Computed values

Within PBEsol, Pt2CdMgO6 in R3, rhombohedral is found to have a volume of 11 Å³ per atom.